Simulation summary

HSE06 (relaxed in HSE06) run on one F atom replacing one O atom in a-InGaZnO4, at an O site originally bonded to Ga at 1.89 Å, Zn at 2.02 Å, In at 2.18 Å (remark: a learned potential made the glass; not checked against measurements; one site in one model) finished: transition level below conduction band (+1/-1) = -1.25 eV